{"formula": "W5Co", "sg": "Cmmm, #65", "case": "pressure: 2.5 GPa", "xc": "PBEsol", "magnetic moment per atom [μB/atom]": 0.26}